Simulation summary

## 4H-SiC [P6₃mc, No. 186], Pd_Si center, Wyckoff 2b, 4 × C at ⟨d⟩ = 1.89 Å, all Δμ = 0 relative to the elements
HSE06 results
remark: a hybrid suits this metal reservoir poorly; not checked against measurements
formation energy E_f of the defect with charge -2 for a Fermi level at the top of the valence band: 9.73 eV